* parallel bilayer of GaS on H-MoTe2 in AbA BccB stacking, stacking sequence read from the bottom up, capital letters denote anions, lattice-matched by strain: rev-vdW-DF2 (remark: not checked against measurements) electrostatic potential step (vacuum above minus below) -27.2 mV, interlayer shear mode of rigid layers 16.7 cm-1, interlayer breathing mode of rigid layers 27.3 cm-1
* aqueous cleavage of the Hf-N bond of Hf(NH2)3-NHHf(NH2)3 (a cluster model of a nitrogen-rich nitride of Hf) by H3PO4, 3 additional explicit H₂O, etchant at 1 mol L⁻¹, path starting with binding of the new group at the metal center: ωB97M-V/C-PCM//B3LYP-D4 (remark: this method missed its lab check; the change with temperature is unreliable; another path, with a much lower barrier, may be taken instead; the metal has fewer neighbors than in many solids, so may react far more easily than its film; the metal may hold too few waters; ωB97M-V's barriers on metals are below measured ones; forms with a further bridge, which can be much lower, were left out) log10 of the Eyring rate per bond in s⁻¹ (80 °C, 1 mol/L of etchant) 2.5, log10 of the Eyring rate per bond in s⁻¹ (160 °C, 1 mol/L of etchant) 4.5
* SiO₂(101) (α-cristobalite, 4.9 single silanols/nm²), band of the Mo-O stretch of O bonded to Mo and Si (mixed with the Si-O stretch of O bonded to Mo and Si; one mode per cell) at the reacting site after the step O-MoCl4* + H2O + H2O → O-MoCl3(OH)* + HCl + H2O (earlier: MoCl5 binds at O-H and loses Cl as HCl), cell area 1.6 nm²: PBEsol (remark: such values missed their lab check in r2SCAN+rVV10; the product may have lower forms) harmonic wavenumber 971 cm-1
* neutral Si–Ge bond hydrolysis in Si(GeH₃)₂(OH)–GeH₃ (SiGe cluster model) in water, +3 explicit H2O, pure H2O, associative: ωB97M-V/C-PCM//B3LYP-D4 (remark: this method missed its lab check; in ωB97M-V/SMD it lies below a neighboring minimum, so is no barrier from that side) Gibbs energy of the first transition state relative to the separated reactants (Si-O forms and H transfer, 25 °C) 85.1 kJ/mol, Gibbs energy of the fourth transition state relative to the separated reactants (H transfer, 25 °C) 70.1 kJ/mol